First-principles data

crystal	system	method	remark	result
α-cristobalite SiO2(101) with 2.4 OSiMe3 and 2.4 OH per nm²	etch step (*O)Si(CH3)3 + FNO(g) → (*O)SiF(CH3)2 + CH3(NO)(g) (FNO replacing CH3), 1.63 nm² cell	rev-vdW-DF2//r2SCAN+rVV10	not checked against measurements	ΔE_ads before reaction (negative if bound) -0.11 eV; reaction energy from the separated reactants to the separated products -1.74 eV; reaction energy from the separated reactants to the separated products, at the best site found -2.02 eV
clean Si(001)-(2×1)	reaction SiH3CH3(g) → SiH2CH3* + H* (dissociative adsorption) at the two atoms of one dimer (bare Si and bare Si), 2.36 nm² surface cell	HSE06-D3(BJ)//r2SCAN+rVV10	not checked against measurements	adsorption energy of the reactant before it reacts (negative values mean binding) -0.73 eV; energy of the product relative to the separated reactants -2.41 eV